Computed values

When La3AlO (Pm-3m) is calculated with r²SCAN+rVV10, the ΔEf is -1.49 eV per atom.
When monoclinic Zr2Cu3NaO6 (C2/m, No. 12) is calculated with DFT (r2SCAN), the ΔEf is -2.25 eV per atom.